Computed values

When a single Hf adatom at a square-microfacet (A-type) step on the Ni(111) surface is calculated with transition-state theory on RPBE (remark: the same calculation in r2SCAN+rVV10 missed its lab check on barriers; the prefactor is assumed, and may be tenfold off), the per-path rate constant for interlayer exchange down the step at 25 °C is 6.9e+09 s⁻¹, the per-path rate constant for interlayer exchange down the step at 100 °C is 2.1e+10 s⁻¹ and the per-path rate constant for interlayer exchange down the step at 250 °C is 7.3e+10 s⁻¹.

When Ir adatom at a close-packed Pt(100) step is calculated with transition-state theory on r2SCAN+rVV10 (remark: this method missed its lab check on barriers; the adatom is metastable, as it's lower once it enters or rearranges the surface; functionals disagree on its spin; the prefactor is assumed, and may be tenfold off), the per-path rate constant for interlayer exchange down the step at 25 °C is 16000 s⁻¹, the per-path rate constant for interlayer exchange down the step at 100 °C is 700000 s⁻¹, the per-path rate constant for interlayer exchange down the step at 250 °C is 5.2e+07 s⁻¹ and the per-path rate constant for interlayer exchange down the step at 400 °C is 5.7e+08 s⁻¹.

When a single Mn adatom at a triangular-microfacet step edge (B step) on the (111) face of Pd is calculated with transition-state theory on PBEsol (remark: the same calculation in r2SCAN+rVV10 missed its lab check on barriers; the prefactor is assumed, and may be tenfold off), the per-path rate constant for interlayer exchange down the step at 25 °C is 3e+08 s⁻¹, the per-path rate constant for interlayer exchange down the step at 100 °C is 1.8e+09 s⁻¹, the per-path rate constant for interlayer exchange down the step at 250 °C is 1.4e+10 s⁻¹ and the per-path rate constant for interlayer exchange down the step at 400 °C is 4.4e+10 s⁻¹.

We ran transition-state theory on r2SCAN+rVV10 on a single Hf adatom at a B step (with a triangular microfacet) of Al(111) (remark: this method missed its lab check on barriers; the adatom is metastable, as it's lower once it enters or rearranges the surface; the prefactor is assumed, and may be tenfold off; only a scale, as the barrier is under 3 kT) and found that its per-path rate constant for interlayer exchange down the step at 25 °C is 4.4e+11 s⁻¹, its per-path rate constant for interlayer exchange down the step at 100 °C is 5.9e+11 s⁻¹, its per-path rate constant for interlayer exchange down the step at 250 °C is 8.2e+11 s⁻¹ and its per-path rate constant for interlayer exchange down the step at 400 °C is 9.8e+11 s⁻¹.

We ran transition-state theory on PBEsol with r2SCAN+rVV10's prefactor on a single Mn adatom at a square-microfacet (A-type) step on the Zn(0001) surface (remark: the same calculation in r2SCAN+rVV10 missed its lab check on barriers; the adatom is metastable, as it's lower once it enters or rearranges the surface; the prefactor is assumed, and may be tenfold off; only a scale, as the barrier is under 3 kT) and found that its per-path rate constant for interlayer exchange down the step at 400 °C is 1.6e+11 s⁻¹.

When a single Cr adatom at a square-microfacet (A-type) step on the Co(0001) surface is calculated with transition-state theory on r2SCAN+rVV10 with RPBE's prefactor (remark: this method missed its lab check on barriers; functionals disagree on its spin; the prefactor is assumed, and may be tenfold off), the per-path rate constant for interlayer exchange down the step at 25 °C is 540000 s⁻¹, the per-path rate constant for interlayer exchange down the step at 100 °C is 1.1e+07 s⁻¹, the per-path rate constant for interlayer exchange down the step at 250 °C is 3.5e+08 s⁻¹ and the per-path rate constant for interlayer exchange down the step at 400 °C is 2.4e+09 s⁻¹.

When a single Fe adatom at a B step (with a triangular microfacet) of Cu(111) is calculated with transition-state theory on RPBE with r2SCAN+rVV10's prefactor (remark: the same calculation in r2SCAN+rVV10 missed its lab check on barriers; the prefactor is assumed, and may be tenfold off; only a scale, as the barrier is under 3 kT), the per-path rate constant for interlayer exchange down the step at 250 °C is 1.5e+11 s⁻¹ and the per-path rate constant for interlayer exchange down the step at 400 °C is 2.7e+11 s⁻¹.

When a single Cu adatom at a B step (with a triangular microfacet) of Ag(111) is calculated with transition-state theory on r2SCAN+rVV10 (remark: this method missed its lab check on barriers; the prefactor is assumed, and may be tenfold off; only a scale, as the barrier is under 3 kT), the per-path rate constant for interlayer exchange down the step at 250 °C is 1.5e+11 s⁻¹ and the per-path rate constant for interlayer exchange down the step at 400 °C is 2.7e+11 s⁻¹.

When a single Hf adatom at a square-microfacet (A-type) step on the Ti(0001) surface is calculated with transition-state theory on PBEsol (remark: the same calculation in r2SCAN+rVV10 missed its lab check on barriers; the program warned about an electronic state; the prefactor is assumed, and may be tenfold off), the per-path rate constant for interlayer exchange down the step at 25 °C is 3800 s⁻¹, the per-path rate constant for interlayer exchange down the step at 100 °C is 210000 s⁻¹, the per-path rate constant for interlayer exchange down the step at 250 °C is 2.1e+07 s⁻¹ and the per-path rate constant for interlayer exchange down the step at 400 °C is 2.6e+08 s⁻¹.

When Sb adatom at a close-packed Nb(110) step is calculated with transition-state theory on PBEsol (remark: the same calculation in r2SCAN+rVV10 missed its lab check on barriers; the prefactor is assumed, and may be tenfold off), the per-path rate constant for interlayer exchange down the step at 25 °C is 2.5 s⁻¹, the per-path rate constant for interlayer exchange down the step at 100 °C is 590 s⁻¹, the per-path rate constant for interlayer exchange down the step at 250 °C is 310000 s⁻¹ and the per-path rate constant for interlayer exchange down the step at 400 °C is 9.8e+06 s⁻¹.

When a single Cr adatom at a triangular-microfacet step edge (B step) on the (111) face of Au is calculated with transition-state theory on RPBE with r2SCAN+rVV10's prefactor (remark: the same calculation in r2SCAN+rVV10 missed its lab check on barriers; the prefactor is assumed, and may be tenfold off; only a scale, as the barrier is under 3 kT), the per-path rate constant for interlayer exchange down the step at 25 °C is 1.6e+11 s⁻¹, the per-path rate constant for interlayer exchange down the step at 100 °C is 2.7e+11 s⁻¹, the per-path rate constant for interlayer exchange down the step at 250 °C is 4.9e+11 s⁻¹ and the per-path rate constant for interlayer exchange down the step at 400 °C is 6.8e+11 s⁻¹.